DFT results

| Crystal | Symmetry | Case | Theory | Remark | Formation energy [eV] |
|---|---|---|---|---|---|
| Eu1 O6 Ta2 | P4/mmm | neutral lithium in an interstitial position, 36-site supercell, all Δμ = 0 relative to the elemental phases | HSE06 | doubtful: it includes the strain energy of another functional's geometry | -0.51 |
| O3 Ti1 V1 | R32 | neutral vanadium vacancy, 40-site supercell, all Δμ = 0 relative to the elemental phases | HSE06 | not the ground state; doubtful: it includes the strain energy of another functional's geometry | 2.77 |
| Al3 Ir1 Ti2 | P63/mmc | neutral titanium vacancy, 36-site supercell, all Δμ = 0 relative to the elemental phases | SOGGA | doubtful | 3.07 |
| Ga7P3As4 | Imm2 | neutral As vacancy (site 2 of 4), 28-atom cell, from the pure elements | r2SCAN | - | 3.44 |